First-principles data

crystal & space group & method & result \\
\hline
CoGa₄Rh₂Sc & R-3m & DFT (r2SCAN) & unscreened plasma frequency 3.21 eV; rms band velocity at the Fermi level 3.86 ×10⁵ m/s; resistivity–mean free path product (ρλ) 20.0 ×10⁻¹⁶ Ω m²; ω_p,min 1.66 eV; ω_p,max 3.76 eV; resistivity scaling figure of merit ρλ for the best axis 14.9 ×10⁻¹⁶ Ω m² \\
FeRu₅V₄ & P4/mmm & DFT (r2SCAN) & ρλ figure of merit along the worst transport axis 15.2 ×10⁻¹⁶ Ω m²; transport spin polarization -26 % \\